When AlInO3 in P6_3/mmc ((10-10) in-plane biaxial strain of +2%) is calculated with DFT (LDA) (remark: doubtful), the directionally averaged hole effective mass (harmonic mean) is 1.528 mₑ.
When Al2In3P5 in R3m is calculated with DFT (LDA), the directionally averaged hole effective mass (harmonic mean) is 0.214 mₑ.
When SnSiGe2 in I-42d ((001) in-plane biaxial strain of +1.5%) is calculated with DFT (r2SCAN), the directionally averaged hole effective mass (harmonic mean) is 0.074 mₑ.
We ran SCAN on CsLiMoS4 in F-43m and found that its directionally averaged hole effective mass (harmonic mean) is 1.248 mₑ.
We ran DFT (PBEsol) on Si3N2O3 in Cmc2_1 (cell parameters taken from Ge3N2O3) (remark: doubtful) and found that its directionally averaged hole effective mass (harmonic mean) is 1.579 mₑ.
When Be2SnSiN4 in Ama2 is calculated with DFT (LDA), the directionally averaged hole effective mass (harmonic mean) is 0.672 mₑ and the ΔE vs. I-4 order is 77.26 meV/atom.
We ran DFT (LDA) on GeSi6 in R3m (-1% biaxial strain in the (0001) plane) and found that its directionally averaged hole effective mass (harmonic mean) is 0.202 mₑ, its E_strained − E_unstrained is 2.794 meV/atom and its direction-averaged in-plane stress σip (positive for tension) is -2.253 GPa.
When AlYN2 in P4/mmm is calculated with PBE+D2, the directionally averaged hole effective mass (harmonic mean) is 0.189 mₑ.
We ran DFT (PBEsol) on LiNa2KO2 in I4mm and found that its directionally averaged hole effective mass (harmonic mean) is 2.528 mₑ.
When ZrAl2O5 in Cmcm (+2.25% [100]/[001] shear strain) is calculated with DFT (PBEsol), the directionally averaged hole effective mass (harmonic mean) is 1.129 mₑ, the E_strained − E_unstrained is 1.828 meV/atom and the τ is 2.329 GPa.
When GaIn2ScO6 in R3 (under biaxial strain of +1.5% in the (0001) plane, other dimensions fixed) is calculated with DFT (PBE), the directionally averaged hole effective mass (harmonic mean) is 1.753 mₑ.
When GaY4N5 in R3m is calculated with SCAN (remark: doubtful), the directionally averaged hole effective mass (harmonic mean) is 6.421 mₑ.
When SnTiSr2O6 in I4/m ((001) in-plane biaxial strain of +2.4%) is calculated with DFT (PBEsol) (remark: doubtful), the directionally averaged hole effective mass (harmonic mean) is 1.605 mₑ.
We ran DFT (PBEsol) on LaScTa2O8 in P2 (remark: doubtful) and found that its directionally averaged hole effective mass (harmonic mean) is 1.614 mₑ.
We ran DFT (PBEsol) on CdHgZnTe3 in Imm2 (remark: doubtful: the gap is so narrow that the bands may be inverted) and found that its directionally averaged hole effective mass (harmonic mean) is 0.070 mₑ.
We ran DFT (r2SCAN) on Cd3Mg2Te5 in R3m (uniaxial [0001] strain of +2%, laterally clamped) and found that its directionally averaged hole effective mass (harmonic mean) is 0.319 mₑ, its E_strained − E_unstrained is 2.471 meV/atom and its σ (uniaxial, tension positive) is 1.261 GPa.
We ran GLLB-SC on TiHf2S3Se3 in P3m1 and found that its directionally averaged hole effective mass (harmonic mean) is 0.252 mₑ.
When tetragonal LaOCl is calculated with PBE+D3(BJ) (remark: doubtful), the directionally averaged hole effective mass (harmonic mean) is 1.079 mₑ.
When AlGaAs2 in P3m1 ((0001) in-plane biaxial strain of +2.4%) is calculated with LAK, the directionally averaged hole effective mass (harmonic mean) is 0.192 mₑ, the E_strained − E_unstrained is 14.08 meV/atom and the direction-averaged in-plane stress σip (positive for tension) is 3.769 GPa.
When MgCdCu4Si2Se8 in Pm (-1% biaxial strain in the (001) plane) is calculated with DFT (PBEsol), the directionally averaged hole effective mass (harmonic mean) is 0.298 mₑ, the E_strained − E_unstrained is 1.541 meV/atom and the direction-averaged in-plane stress σip (positive for tension) is -1.088 GPa.
When KLaPdO3 in C2/m (+1.6% biaxial strain in the (010) plane) is calculated with DFT (PBE) (remark: doubtful), the directionally averaged hole effective mass (harmonic mean) is 3.256 mₑ.
When Sc2InN3 in P-3m1 (+2% uniaxial strain along [0001], other dimensions held) is calculated with r2SCAN+D3(BJ), the directionally averaged hole effective mass (harmonic mean) is 0.424 mₑ.
We ran GLLB-SC on Mg3F2Br4 in I4/mmm ((001) in-plane biaxial strain of +2.4%) and found that its directionally averaged hole effective mass (harmonic mean) is 1.497 mₑ.
When Ba2Sb2O5 in P2_1/c is calculated with DFT (PBE) (remark: doubtful), the directionally averaged hole effective mass (harmonic mean) is 1.334 mₑ.